First-principles data

DFT (r2SCAN) run on Fe4CoGe2 (R-3m) finished: maximum local moment m_max = 2.74 μ_B, saturation magnetisation μ_0M_s = 1.52 T, absolute value of the spin polarization at EF = 32 %, E(lowest non-FM order) − E(FM) = 23 meV per magnetic atom
DFT (r2SCAN) run on tetragonal germanium dioxide finished: bulk modulus = 252 GPa; vs measured: bulk modulus = 258 GPa (rutile, K' fixed at 7)
r2SCAN+rVV10 run on β-NaFeO2-type magnesium silicon nitride, (010) slab, atoms: as cut finished: IE (semilocal DFT) = 6.01 eV, CBM depth below vacuum (semi-local functional) = 1.26 eV
DFT (r2SCAN) run on BaAlBO4 (Cm), (010) surface finished: valence band maximum below the vacuum level = 6.15 eV
rev-vdW-DF2 run on Ge3AsP2 (C2/m) finished: calculated density = 4.45 g/cm^3, formation energy with respect to competing phases = 6 meV/atom
DFT (r2SCAN) run on Nb4Re (R-3m), (11-23) surface finished: specific surface energy = 2.94 J m⁻²
r2SCAN+rVV10 run on As1 In1 Sn2 (I4̄2d), (001) slab finished: specific surface energy = 0.64 J m⁻²
HSEsol run on Ca1 Ge1 O5 Zr1 (P1̄) finished: average volume per atom = 13.0 Å^3/atom